DFT results

Q: What does LAK ΔSCF on r2SCAN geometries give for the nearest metal to an H on metal at an O vacancy holding one H (charge -1; with two electrons trapped on metals) in low-density non-crystalline InGaZnO4 (mass density 5.24 g/cm³) (remark: not checked against measurements; a learned potential made the glass; without the cell's charged background, about 0.2 eV higher per unit of positive charge; some sites may ionize in a larger cell; some sites include a lasting rearrangement of the glass; most sites are probably less stable than at charge +1)?
A: The core-level Ga 2p binding-energy shift (relative to its element's mean in the defect-free film, mean over 15 sites where that is Ga) is -0.02 eV, the core-level Ga 2p binding-energy shift (relative to its element's mean in the defect-free film, lowest of 15 sites where that is Ga) is -0.51 eV, the core-level Ga 2p binding-energy shift (relative to its element's mean in the defect-free film, highest of 15 sites where that is Ga) is 0.52 eV, the core-level Ga 2p binding-energy shift (relative to its element's mean in the defect-free film, mean over the 12 sites where it's bonded to 3 O and 1 H) is 0.02 eV and the core-level Ga 2p binding-energy shift (relative to its element's mean in the defect-free film, mean over the 3 sites where it's bonded to 4 O and 1 H) is -0.17 eV.